DFT results

Task: estimate the r²SCAN result for indium monoarsenide (InAs) [F$\bar{4}$3m, cubic] (under (001)[110] shear, all other stress components relaxed).
Answer: true shear stress (at 21% shear strain) 6.75 GPa, true shear stress (at 24.5% shear strain) 7.38 GPa, true shear stress (at 28% shear strain) 7.81 GPa, true shear stress (at 31.5% shear strain) 7.97 GPa, true shear stress (at 35% shear strain) 7.84 GPa and true shear stress (at 38.5% shear strain) 2.28 GPa

Task: estimate the r²SCAN result for indium metal (In) [I4/mmm, tetragonal] (bct structure, (011) plane sheared toward [100], with the other stresses relaxed) (remark: in r2SCAN the structure is unstable, or nearly so, even before it's strained; so low a stress is rough, and there may be a later peak; past the peak, where the crystal may have given way).
Answer: true shear stress (at 7.9% shear strain) 0.25 GPa

Q: What does RPBE give for elemental ruthenium (Ru) [Fm$\bar{3}$m, cubic] (under (110)[1$\bar{1}$0] shear, all other stress components relaxed) (remark: past the first instability in r2SCAN)?
A: The true shear stress (at 29.8% shear strain) is 24.9 GPa and the true shear stress (at 31.5% shear strain) is 22.2 GPa.

Q: What does RPBE give for titanium diboride (TiB$_{2}$) [P6/mmm, hexagonal] (AlB$_{2}$ structure, sheared on the (10$\bar{1}$0) plane in the [$\bar{1}$2$\bar{1}$0] direction, all other stresses zero)?
A: The true shear stress (at 1.4% shear strain) is 3.95 GPa, the true shear stress (at 3.5% shear strain) is 9.85 GPa, the true shear stress (at 7% shear strain) is 19.5 GPa, the true shear stress (at 10.5% shear strain) is 28.8 GPa, the true shear stress (at 14% shear strain) is 37.4 GPa and the true shear stress (at 17.5% shear strain) is 45.1 GPa.

Q: What does r²SCAN give for tungsten monocarbide (WC) [P$\bar{6}$m2, hexagonal] (WC structure, sheared on the (11$\bar{2}$2) plane in the [$\bar{1}$$\bar{1}$23] direction, all other stresses zero)?
A: The true shear stress (at 1.4% shear strain) is 4.72 GPa, the true shear stress (at 3.5% shear strain) is 12.1 GPa, the true shear stress (at 7% shear strain) is 24.6 GPa, the true shear stress (at 10.5% shear strain) is 36.9 GPa, the true shear stress (at 14% shear strain) is 49.0 GPa and the true shear stress (at 17.5% shear strain) is 60.2 GPa.

Q: What does r²SCAN give for boron nitride (BN) [P6$_{3}$mc, hexagonal] (B4 structure, fully relaxed (pure) shear in the (10$\bar{1}$0)[$\bar{1}$2$\bar{1}$0] system)?
A: The true shear stress (at 1.4% shear strain) is 5.88 GPa, the true shear stress (at 3.5% shear strain) is 14.6 GPa, the true shear stress (at 7% shear strain) is 28.7 GPa, the true shear stress (at 10.5% shear strain) is 41.7 GPa, the true shear stress (at 14% shear strain) is 53.3 GPa and the true shear stress (at 17.5% shear strain) is 63.0 GPa.